Computed values

compound; space group; theory; remark; result
monoclinic BrOY; C2/m, #12; r2SCAN+D4; or more; largest principal effective mass of holes 50 m_e
ZrBeB; P-6m2; PBEsol with the coupling to phonons; -; Sommerfeld coefficient 3.63 mJ/(mol K²)